First-principles data

Σ9 (221)[1-10] symmetric tilt GB in fcc Al with substitutional Bi, one Bi atom per 0.48 nm² of boundary, pulled along its normal at 0 K with the lateral lattice held, 80-site bicrystal 5.6 Å across at its narrowest with boundaries 14 Å apart, strain counted from the clean bicrystal's length, tension positive | PBEsol (remark: a rearranged structure's, as it has already given way in part) | σ_n at ε = 6% 3.0 GPa | σ_n at ε = 9% 5.2 GPa | σ_n at ε = 12% 6.6 GPa | σ_n at ε = 15% 7.5 GPa | σ_n at ε = 16.5% 8.1 GPa | σ_n at ε = 17.25% 8.3 GPa
substitutionally Ti-doped Σ5 (310)[001] symmetric tilt GB in fcc Cu, one Ti atom per 0.20 nm² of boundary, pulled along its normal at 0 K with the lateral lattice held, 40-site bicrystal 3.6 Å across at its narrowest with boundaries 12 Å apart, strain counted from the clean bicrystal's length, tension positive | RPBE | σ_n at ε = 0% -0.7 GPa | σ_n at ε = 3% 3.5 GPa | σ_n at ε = 6% 7.2 GPa | σ_n at ε = 9% 10.3 GPa | σ_n at ε = 12% 12.7 GPa | σ_n at ε = 15% 14.5 GPa
Σ3 [1-10] symmetric tilt boundary on (111) planes in RuAl with the CsCl structure, pulled along its normal at 0 K with the lateral lattice held, 28-site bicrystal 4.2 Å across at its narrowest with boundaries 12 Å apart, 450 eV cutoff, strain counted from the clean bicrystal's length, tension positive | PBEsol | σ_n at ε = 0% 0.7 GPa | σ_n at ε = 3% 9.9 GPa | σ_n at ε = 6% 16.9 GPa | σ_n at ε = 9% 22.2 GPa | σ_n at ε = 12% 26.1 GPa | σ_n at ε = 15% 28.7 GPa
perfect crystal of hcp Ru, pulled normal to (21-30) at 0 K with the lateral lattice held and no shear, in its smallest cell, which allows no slip, tension positive | PBEsol | σ_n at ε = 0% 0.1 GPa | σ_n at ε = 3% 16.7 GPa | σ_n at ε = 6% 28.8 GPa | σ_n at ε = 9% 37.3 GPa | σ_n at ε = 12% 43.0 GPa | σ_n at ε = 15% 46.4 GPa